Computed values

BeB₂ (space group F-43m)
functional: HSE06 hybrid DFT
theoretical electronic band gap: 1.52 eV

BaAg₉ (space group C2/m)
functional: DFT (PBEsol)
B_0: 64 GPa